* orthorhombic tritantalum pentanitride, La_Ta, site 8f (6 N, ⟨d⟩ = 2.09 Å), chemical potentials of the pure elements: HSE06 (remark: a hybrid suits this metal reservoir poorly; not checked against measurements) charge-state +4 formation energy (E_F at the VB maximum) -0.22 eV
* cubic ordered In0.25Al0.75As [P-43m], W_i, ordered alloy, under the most favorable growth conditions for the defect, Δμ_W = 0 eV relative to the elemental phase: r2SCAN with HSE06 band edges (remark: a lower state may be missing; the defect may not keep this charge in a larger cell; not checked against measurements) charge-state -1 formation energy (E_F at the VB maximum) 7.26 eV
* galena (lead monosulfide) [Fm-3m], Cl_i, Δμ_i = 0 for all elements, relative to the elemental phases: HSE06 (remark: a lower state may be missing; not checked against measurements) charge-state -1 formation energy (E_F at the VB maximum) 1.56 eV
* orthorhombic ordered Mg0.5Zn0.5O [Pmc21], P_i, ordered alloy, under the most favorable growth conditions for the defect, Δμ_P = -1.41 eV relative to the elemental phase: r2SCAN with HSE06 band edges (remark: a lower state may be missing; the host itself is unstable; the chemical potentials are unsure; an unsure finite-size correction; not checked against measurements) charge-state +4 formation energy (E_F at the VB maximum) -3.15 eV, charge-state +3 formation energy (E_F at the VB maximum) -2.14 eV
* rhombohedral LaAlO3 [R-3c], Gd on Al's site, in the growth that favours it most, with chemical potentials relative to the elements of -0.93 eV for Gd and -0.43 eV for Al: r2SCAN with HSE06 band edges (remark: not converged with the cell's size; the guest's 4f shell is frozen; not checked against measurements) charge-state 0 formation energy (E_F at the VB maximum) 3.48 eV, defect formation energy E^f for a mid-gap Fermi level 3.48 eV
* HfSiO4 [I41/amd], Ni on Si's site, with the pure elements as reservoirs: HSE06 (remark: a lower state may be missing; a hybrid suits this metal reservoir poorly; not checked against measurements) charge-state -3 formation energy (E_F at the VB maximum) 20.55 eV
* luzonite Ga0.75Al0.25As [P-43m], Cd_Ga, ordered phase of the alloy, optimal growth conditions for incorporation, chemical potentials of -0.23 eV (Cd) and -0.8 eV (Ga) relative to their elemental references: r2SCAN with HSE06 band edges + a hydrogenic model with r2SCAN's band mass (remark: not checked against measurements) charge-state 0 formation energy (E_F at the VB maximum) 1.04 eV
* monoclinic tungstia (WO3) [P21/c], Sc_W, optimal growth conditions for doping, Sc at -8.23 eV and W at -5.96 eV on a chemical-potential scale where the pure elements are 0: r2SCAN with HSE06 band edges (remark: not checked against measurements) charge-state +2 formation energy (E_F at the VB maximum) 2.54 eV, charge-state +1 formation energy (E_F at the VB maximum) 3.44 eV, charge-state 0 formation energy (E_F at the VB maximum) 4.46 eV, charge-state -3 formation energy (E_F at the VB maximum) 8.84 eV
* stibnite Sb2S3 [Pnma], interstitial P, in the growth that favours it most, with chemical potentials relative to the elements of 0 eV for P: r2SCAN+rVV10 with HSE06 band edges (remark: a lower state may be missing; not checked against measurements) charge-state -3 formation energy (E_F at the VB maximum) 5.66 eV, defect formation energy E^f for a mid-gap Fermi level 1.07 eV
* HfO2 [P42/nmc], In on Hf's site, in the growth that favours it most, with chemical potentials relative to the elements of -2.98 eV for In and -9.07 eV for Hf: r2SCAN with HSE06 band edges (remark: not checked against measurements) charge-state +1 formation energy (E_F at the VB maximum) 0.24 eV, charge-state 0 formation energy (E_F at the VB maximum) 2.14 eV
* HfZrO4 [Cmmm], interstitial Co, in the growth that favours it most, with chemical potentials relative to the elements of 0 eV for Co: r2SCAN with HSE06 band edges (remark: a lower state may be missing; not checked against measurements) charge-state +3 formation energy (E_F at the VB maximum) -5.99 eV, charge-state +2 formation energy (E_F at the VB maximum) -4.00 eV, charge-state +1 formation energy (E_F at the VB maximum) -1.14 eV, charge-state 0 formation energy (E_F at the VB maximum) 3.41 eV, charge-state -1 formation energy (E_F at the VB maximum) 7.76 eV, defect formation energy E^f for a mid-gap Fermi level 1.30 eV
* tetragonal perovskite barium metatitanate, As_O, 1b site, 2-fold coordinated by Ti, average neighbour distance 2.05 Å, at the chemical potentials giving the lowest formation energy, μ_As = -0.18 eV and μ_O = -4.18 eV referenced to the elements: r2SCAN with HSE06 band edges (remark: the perfect host is probably unstable at 0 K; an unsure finite-size correction; not checked against measurements) charge-state +7 formation energy (E_F at the VB maximum) -7.54 eV, charge-state +6 formation energy (E_F at the VB maximum) -5.96 eV
* zinc-blende AlP [F-43m], Cr on Al's site, in the growth that favours it most, with chemical potentials relative to the elements of -0.07 eV for Cr and -0.41 eV for Al: r2SCAN with HSE06 band edges (remark: not checked against measurements) charge-state +1 formation energy (E_F at the VB maximum) 0.77 eV, charge-state 0 formation energy (E_F at the VB maximum) 1.62 eV, charge-state -1 formation energy (E_F at the VB maximum) 3.28 eV, charge-state -2 formation energy (E_F at the VB maximum) 5.88 eV, defect formation energy E^f for a mid-gap Fermi level 1.62 eV
* InAlP2 [P-4m2], Cr on Al's site, in the growth that favours it most, with chemical potentials relative to the elements of -1.01 eV for Cr and -1.35 eV for Al: r2SCAN with HSE06 band edges (remark: not checked against measurements) charge-state +1 formation energy (E_F at the VB maximum) 0.91 eV, charge-state 0 formation energy (E_F at the VB maximum) 1.40 eV, charge-state -1 formation energy (E_F at the VB maximum) 2.57 eV, charge-state -2 formation energy (E_F at the VB maximum) 4.75 eV, defect formation energy E^f for a mid-gap Fermi level 1.40 eV
* cubic ordered AlSb0.75As0.25 [P-43m], F_i, ordered alloy, under the most favorable growth conditions for the defect, Δμ_F = -5.06 eV relative to the elemental phase: r2SCAN+rVV10 with HSE06 band edges (remark: a lower state may be missing; not checked against measurements) charge-state +1 formation energy (E_F at the VB maximum) 1.99 eV, charge-state -1 formation energy (E_F at the VB maximum) 2.37 eV, defect formation energy E^f for a mid-gap Fermi level 1.66 eV
* cubic ordered Ga0.75Al0.25P [P-43m], Hf_Ga, ordered phase of the alloy, optimal growth conditions for incorporation, chemical potentials of -1.82 eV (Hf) and 0 eV (Ga) relative to their elemental references: r2SCAN with HSE06 band edges (remark: not checked against measurements) charge-state +1 formation energy (E_F at the VB maximum) 1.23 eV, charge-state -1 formation energy (E_F at the VB maximum) 5.13 eV, defect formation energy E^f for a mid-gap Fermi level 2.37 eV
* cubic cadmium monosulfide [F-43m], Ir_Cd, optimal growth conditions for doping, Ir at 0 eV and Cd at -0.73 eV on a chemical-potential scale where the pure elements are 0: r2SCAN with HSE06 band edges (remark: not checked against measurements) charge-state +2 formation energy (E_F at the VB maximum) 0.93 eV, charge-state +1 formation energy (E_F at the VB maximum) 1.55 eV, charge-state 0 formation energy (E_F at the VB maximum) 2.67 eV, charge-state -1 formation energy (E_F at the VB maximum) 5.07 eV, defect formation energy E^f for a mid-gap Fermi level 2.60 eV
* cubic ordered Ga0.25Al0.75P [P-43m], Ca_Al, ordered phase of the alloy, optimal growth conditions for incorporation, chemical potentials of -2.4 eV (Ca) and -1.25 eV (Al) relative to their elemental references: r2SCAN with HSE06 band edges (remark: not converged with the cell's size; the defect may not keep this charge in a larger cell; not checked against measurements) charge-state +1 formation energy (E_F at the VB maximum) 3.10 eV
* Aurivillius-phase strontium bismuth tantalum oxide [Cmc21], Pt_Ta, Δμ_i = 0 for all elements, relative to the elemental phases: HSE06 (remark: an unsure finite-size correction; a hybrid suits this metal reservoir poorly; not checked against measurements) charge-state +5 formation energy (E_F at the VB maximum) 7.72 eV
* 3R-indium(II) selenide, Fe_i, growth conditions chosen to minimise the dopant's formation energy, Fe chemical potential 0 eV referenced to the element: r2SCAN+rVV10 with HSE06 band edges (remark: a lower state may be missing; the defect may not keep this charge in a larger cell; an unsure finite-size correction; not checked against measurements) charge-state +3 formation energy (E_F at the VB maximum) 1.80 eV
* cubic ordered ZnSe0.25S0.75 [P-43m], Nb_Zn, ordered phase of the alloy, optimal growth conditions for incorporation, chemical potentials of -0.54 eV (Nb) and -0.09 eV (Zn) relative to their elemental references: r2SCAN with HSE06 band edges (remark: an unsure finite-size correction; not checked against measurements) charge-state +3 formation energy (E_F at the VB maximum) -0.72 eV
* zircon (ZrSiO4), Mn_Si, Δμ_i = 0 for all elements, relative to the elemental phases: HSE06 (remark: a hybrid suits this metal reservoir poorly; not checked against measurements) charge-state -2 formation energy (E_F at the VB maximum) 11.92 eV
* cubic ordered In0.25Al0.75P [P-43m], C_i, ordered alloy, under the most favorable growth conditions for the defect, Δμ_C = 0 eV relative to the elemental phase: r2SCAN with HSE06 band edges (remark: a lower state may be missing; not checked against measurements) charge-state +2 formation energy (E_F at the VB maximum) 2.68 eV, charge-state +1 formation energy (E_F at the VB maximum) 2.92 eV, charge-state 0 formation energy (E_F at the VB maximum) 4.35 eV, charge-state -1 formation energy (E_F at the VB maximum) 5.99 eV, charge-state -2 formation energy (E_F at the VB maximum) 8.54 eV, defect formation energy E^f for a mid-gap Fermi level 4.12 eV
* monoclinic diarsenic triselenide (As2Se3) [C2/m], Ca_As, 4i site, CN = 6 (Se), d_avg = 2.68 Å, optimal growth limit for incorporation, with μ_Ca − μ_Ca(elemental) = -4.65 eV and μ_As − μ_As(elemental) = -0.31 eV: r2SCAN+rVV10 with HSE06 band edges (remark: not checked against measurements) charge-state -1 formation energy (E_F at the VB maximum) 1.04 eV, defect formation energy E^f for a mid-gap Fermi level 0.51 eV